Calculated properties

With a symmetry test for piezoelectricity, we obtain for triclinic BaTaNbO$_6$ (P-1) a largest harvesting figure e31,f²/ε of 0.0 GPa, a hydrostatic piezoelectric coefficient of 0.0 pC/N, a largest piezoelectric shear coefficient of 0.0 pC/N and a largest coupling of a shear thickness vibration of 0.0 %.

Calculations on trigonal Sr$_6$MgH$_{12}$Br$_2$ (P-3) with a symmetry test for piezoelectricity yield a largest harvesting figure e31,f²/ε of 0.0 GPa, a hydrostatic piezoelectric coefficient of 0.0 pC/N, a largest piezoelectric shear coefficient of 0.0 pC/N and a largest coupling of a shear thickness vibration of 0.0 %.

Calculations on monoclinic calcium titanium silicate (C2/c) with a symmetry test for piezoelectricity yield a largest harvesting figure e31,f²/ε of 0.0 GPa, a hydrostatic piezoelectric coefficient of 0.0 pC/N, a largest piezoelectric shear coefficient of 0.0 pC/N and a largest coupling of a shear thickness vibration of 0.0 %.

Calculations on ZrO(SO4) (C2/c) with a symmetry test for piezoelectricity yield a largest harvesting figure e31,f²/ε of 0.0 GPa, a hydrostatic piezoelectric coefficient of 0.0 pC/N, a largest piezoelectric shear coefficient of 0.0 pC/N and a largest coupling of a shear thickness vibration of 0.0 %.

With a symmetry test for piezoelectricity, we obtain for Na3Sb(AsF6)2F6 (R-3) a largest harvesting figure e31,f²/ε of 0.0 GPa, a hydrostatic piezoelectric coefficient of 0.0 pC/N, a largest piezoelectric shear coefficient of 0.0 pC/N and a largest coupling of a shear thickness vibration of 0.0 %.

Calculations on monoclinic NaDyTi$_2$O$_6$ (P2$_1$/m) with a symmetry test for piezoelectricity yield a largest harvesting figure e31,f²/ε of 0.0 GPa, a hydrostatic piezoelectric coefficient of 0.0 pC/N, a largest piezoelectric shear coefficient of 0.0 pC/N and a largest coupling of a shear thickness vibration of 0.0 %.

With a symmetry test for piezoelectricity, we obtain for cubic potassium tantalate a largest harvesting figure e31,f²/ε of 0.0 GPa, a hydrostatic piezoelectric coefficient of 0.0 pC/N, a largest piezoelectric shear coefficient of 0.0 pC/N and a largest coupling of a shear thickness vibration of 0.0 %.

Calculations on K2SiO3 (Cmcm) with a symmetry test for piezoelectricity yield a largest harvesting figure e31,f²/ε of 0.0 GPa, a hydrostatic piezoelectric coefficient of 0.0 pC/N, a largest piezoelectric shear coefficient of 0.0 pC/N and a largest coupling of a shear thickness vibration of 0.0 %.

With a symmetry test for piezoelectricity, we obtain for tetragonal LiYO$_2$ a largest harvesting figure e31,f²/ε of 0.0 GPa, a hydrostatic piezoelectric coefficient of 0.0 pC/N, a largest piezoelectric shear coefficient of 0.0 pC/N and a largest coupling of a shear thickness vibration of 0.0 %.

Calculations on orthorhombic calcium imide (Pnma) with a symmetry test for piezoelectricity yield a largest harvesting figure e31,f²/ε of 0.0 GPa, a hydrostatic piezoelectric coefficient of 0.0 pC/N, a largest piezoelectric shear coefficient of 0.0 pC/N and a largest coupling of a shear thickness vibration of 0.0 %.

Calculations on orthorhombic BaMgH$_4$ (Cmcm) with a symmetry test for piezoelectricity yield a largest harvesting figure e31,f²/ε of 0.0 GPa, a hydrostatic piezoelectric coefficient of 0.0 pC/N, a largest piezoelectric shear coefficient of 0.0 pC/N and a largest coupling of a shear thickness vibration of 0.0 %.